Compound & Case & Method & Remark & Result \\
\hline
substitutional chlorine impurity (Cl_O) in amorphous In-Ga-Zn-O of composition In:Ga:Zn = 4:2:3 & on a threefold O site with In neighbors at 2.10, 2.11 and 2.18 Å in the pristine host, Fermi energy at the conduction band edge, with respect to ½Cl2 and ½O2 & r2SCAN meta-GGA & a learned potential made the glass; not checked against measurements; one site in one model; may include the glass's own relaxation; in a larger cell the conduction band may take its electrons & formation energy (charge -1) 2.95 eV \\
alpha-quartz silicon dioxide & (Sn_Si + V_Si) complex, net magnetization 1 μB (q = -1), 0 μB (q = -2), metastable geometry for q = -2 & HSE06 hybrid DFT & the same atoms are lower as another defect; it has rearranged away from the named sites; such energies were too low in their lab check & vertical emission energy if radiative (electron capture at charge -1) 2.12 eV; vertical photoionization energy (electron release from charge -2) 5.63 eV; vertical emission energy if radiative (hole capture at charge -2) 2.19 eV; vertical photoionization energy (hole release from charge -1) 5.70 eV \\
HCl + Al(OH)2(NHAlCl2(H2O))(H2O) = Al(OH)2(NH2)(H2O) + AlCl3(H2O) (aqueous, left to right) & in pure water, 1 M undissociated molecules, continuum solvation only & ωB97M-V/C-PCM//B3LYP-D4 & checked against only a few measurements & Gibbs energy of reaction at 25 °C -42.0 kJ/mol \\
Ru(0001) with no preadsorbed species & band of the rock of CH3 bonded to C (mixed with the wag of CH2 bonded to C and Zn; the 2nd highest in wavenumber of 4 such; one mode per cell) at the reacting site before the step ZnEt* → Zn* + Et* (earlier: ZnEt2 dissociates at its bond to Et), in-plane cell area of 1.0 nm² & DFT (PBEsol) & such values missed their lab check in r2SCAN+rVV10 & harmonic wavenumber 1098 cm-1 \\
amorphous phase of In-Ga-Zn-O with 4:1:1 cation stoichiometry & O atom (bonded to 3 In and 1 Ga; to 2 In and 1 Ga without the defect; 3.44 Å from the defect) at interstitial H (charge +1; as a hydroxyl; nearest metals Ga at 2.7 Å, In at 2.7 Å, In at 2.8 Å, In at 2.9 Å and In at 3.0 Å) & HSE06 on r2SCAN geometries & such values missed their lab check; a learned potential made the glass; includes a lasting rearrangement of the glass & quadrupole coupling C_Q of ¹⁷O -2.30 MHz \\
the gas-phase silylation MnCp2 + SiH4 → Mn(SiH3)Cp + CpH & - & ωB97X-D3(BJ) & a ground state's spin is unsure & activation entropy at 298 K and 1 bar (from separated reactants, sextet path) -124.0 J/(mol K); zero-point contribution to the activation enthalpy (from separated reactants, sextet path) -4.1 kJ/mol \\
Mn substituting for Al at the Σ5 (310)[001] symmetric tilt grain boundary in θ-CuAl2 & 1.1 solute atoms/nm² & PBEsol + Landauer transport & the same calculation in r2SCAN missed its lab check on pure metals' clean boundaries; may include another fault beside the boundary; what a magnetic solute adds depends strongly on the functional; may not be converged & specific resistance of one spin channel alone (spin up) 1.07 fΩ m²; specific resistance of one spin channel alone (spin down) 1.15 fΩ m² \\
one Ar atom on free-standing monolayer 1H-WSe2 with one Se vacancy in the upper face & at the transition state for passing through & r2SCAN+rVV10 & bonds of the sheet break open; new bonds form within the sheet; within the noise & imaginary wavenumber along the path with the sheet held still 68 cm-1 \\
amorphous phase of In-Ga-Zn-O with 2:1:3 cation stoichiometry & Zn atom (bonded to 4 O; 3.66 Å from the defect) at an O vacancy with one H 3.6 Å away (charge -1; as H on metal; the missing O was bonded to 1 In, 2 Ga and 1 Zn; the metals nearest to the vacant site are Ga at 1.3 Å, In at 1.7 Å, Zn at 2.7 Å, Ga at 3.1 Å and Zn at 3.3 Å) & LAK on r2SCAN geometries & such values missed their lab check; a learned potential made the glass; metals trap two of the electrons, and in HSE06 such forms are almost never as stable as charge +1 & quadrupole coupling C_Q of ⁶⁷Zn 27.2 MHz \\
the reaction CHNH2* → NH2* + CH* on Si-terminated Mo5Si3(110) & - & optB88-vdW//rev-vdW-DF2 & not checked against measurements & reaction energy (each species adsorbed separately) -1.10 eV \\
the reaction Co(CH2CHCH2)(CO)3(g) + 1/2 CH3CH(CH3)OH(g) → Co(s) + 1/2 CH3C(CH3)O(g) + 3/2 CH2CCH2(g) + 3/2 CO2(g) & - & ωB97M(2) with measured sublimation enthalpies & the same calculation in ωB97M-V missed its lab check & reaction enthalpy at 298 K 3.74 eV \\
O interstitial near the amorphous HfO2/amorphous InGa3Zn2O8 interface & 2.5 Å from interface 1 inside amorphous HfO2, coordinated by 2 Hf + 1 O in the +2 charge state and by 3 Hf + 1 Zn in the -2 state & TASK & one site in one model; includes a wider rearrangement of the stack; the defect moves or rebonds away from this site; the same calculation in HSE06 missed its lab check & effective correlation energy U (charge -1) -0.68 eV \\
amorphous InGaZnO4 & In atom (bonded to 6 O; 3.49 Å from the defect) at an O vacancy holding one H (charge -1; as H on metal; the missing O was bonded to 2 In, 1 Ga and 1 Zn; nearest metals In at 1.8 Å, Zn at 1.9 Å, Ga at 2.3 Å, In at 2.6 Å and Zn at 3.0 Å) & HSE06 on r2SCAN geometries & such values missed their lab check, which had only other elements; a learned potential made the glass; it may ionize in a larger cell; metals trap two of the electrons, and in HSE06 such forms are almost never as stable as charge +1 & quadrupole coupling C_Q of ¹¹⁵In -250 MHz \\
V- and N-doped o-ZrO2 (Pca2₁), V on 6.25% of cation sites and N on 3.12% of anion sites & zero stress, single Zr30V2O62N2 SQS, single domain, axis 1 ∥ long axis, axis 3 ∥ P (fluorite reference) & r2SCAN meta-GGA & not checked against measurements; functionals disagree widely & piezoelectric constant d33 -1.5 pm/V; piezoelectric constant d33,f of a clamped film (along c) -4.30 pm/V \\
H-saturated Ge(111) (one H bonded to each top Ge atom) after 4.8 HCl per nm² have been adsorbed & surface area of 1.25 nm² per cell & RPBE//r2SCAN+rVV10 & a rebuilt layer, which a real surface needn't reach; r2SCAN+rVV10 missed its lab check on level shifts & shift of the vacuum level from the unmodified surface (against the potential deep in the slab) 0.75 eV \\
diffusion of the pair of substitutional P and a vacancy on Si sites along the Σ11 (113)[1-10] symmetric tilt grain boundary in fluorite CoSi2 & - & RPBE & not checked against measurements & segregation energy from the same defect in bulk CoSi2 (negative if bound) -1.31 eV \\